compound; space group; method; result
NaEuP2O7; P2_1/c; r²SCAN; "average QTAIM charge of Na 0.90 e; average QTAIM charge of Eu 2.25 e; average QTAIM charge of P 3.87 e; average QTAIM charge of O -1.56 e"
TlV(SO4)2; P-3; r2SCAN+U; "average QTAIM charge of Tl 0.89 e; average QTAIM charge of V 2.08 e; average QTAIM charge of S 4.10 e; average QTAIM charge of O -1.40 e"
NbPd8Cu2; C2/m; r²SCAN; "average QTAIM charge of Nb 1.59 e; average QTAIM charge of Pd -0.26 e; average QTAIM charge of Cu 0.25 e"
Bi2MnSnO6; R3; r2SCAN+U; "average QTAIM charge of Bi 1.92 e; average QTAIM charge of Mn 1.55 e; average QTAIM charge of Sn 2.51 e; average QTAIM charge of O -1.32 e"
C8H12Li2N2O13; P2_1/m; r2SCAN+rVV10; "average QTAIM charge of Li 0.91 e; average QTAIM charge of C 1.19 e; average QTAIM charge of O -1.26 e; average QTAIM charge of N -1.26 e; average QTAIM charge of H 0.63 e"
BaCa4Pd; P2_1/m; r²SCAN; "average QTAIM charge of Ba 0.80 e; average QTAIM charge of Ca 0.58 e; average QTAIM charge of Pd -3.13 e"
PtTl2; I4/mcm; r²SCAN; "average QTAIM charge of Pt -0.60 e; average QTAIM charge of Tl 0.30 e"
HfZr2Ni2Pd2Sb4; Pm; r²SCAN; "average QTAIM charge of Hf 1.65 e; average QTAIM charge of Zr 1.50 e; average QTAIM charge of Ni -0.45 e; average QTAIM charge of Pd -0.70 e; average QTAIM charge of Sb -0.59 e"
PbMgHgF6; P-31c; r²SCAN; "average QTAIM charge of Pb 1.66 e; average QTAIM charge of Mg 1.79 e; average QTAIM charge of Hg 1.32 e; average QTAIM charge of F -0.79 e"
Ba2Fe2P2N; C2/m; r²SCAN; "average QTAIM charge of Ba 1.33 e; average QTAIM charge of Fe 0.77 e; average QTAIM charge of P -1.35 e; average QTAIM charge of N -1.51 e"
C5H6MnN8; Fdd2; r2SCAN+rVV10; "average QTAIM charge of Mn 1.54 e; average QTAIM charge of C 0.44 e; average QTAIM charge of N -0.53 e; average QTAIM charge of H 0.09 e"
InSnBr3; R-3; r2SCAN+rVV10; "average QTAIM charge of In 0.73 e; average QTAIM charge of Sn 1.17 e; average QTAIM charge of Br -0.63 e"
ScZrIn2; P4/mmm; r²SCAN; "average QTAIM charge of Sc 1.23 e; average QTAIM charge of Zr 0.88 e; average QTAIM charge of In -1.05 e"
K3Pr2PmO6; C2/m; r²SCAN; "average QTAIM charge of K 0.81 e; average QTAIM charge of Pr 2.11 e; average QTAIM charge of Pm 2.10 e; average QTAIM charge of O -1.46 e"
Ir2CuInB; P4/mmm; r²SCAN; "average QTAIM charge of Ir -0.59 e; average QTAIM charge of Cu 0.32 e; average QTAIM charge of In 0.95 e; average QTAIM charge of B -0.08 e"
Sc4NiGe8; Pmm2; r²SCAN; "average QTAIM charge of Sc 1.53 e; average QTAIM charge of Ni -0.62 e; average QTAIM charge of Ge -0.69 e"